According to SCAN, TiSiC2 in No. 186 (+0.8% biaxial strain in the (11-20) plane) has a directional harmonic mean hole mass ⟨1/mh*⟩⁻¹ of 1.502 m_e, an E_strain of 2.002 meV atom⁻¹ and a mean in-plane stress (negative in compression) of 3.419 GPa.
At the PBEsol level, Sr2HfTiO6 in No. 38 (-4.5% uniaxial strain along [010]) (remark: doubtful) shows a directional harmonic mean hole mass ⟨1/mh*⟩⁻¹ of 1.443 m_e and an E_strain of 20.90 meV atom⁻¹.